Calculated properties

DFT (PBEsol) run on AuSn₂ in #58, (010) biaxial strain, ε∥ = +4.5%, ε⊥ = 0 finished: theoretical band gap = 0.0 eV; vs expt.: unstrained AuSn2 (Pbca): band gap 0 eV (a metal, no gap)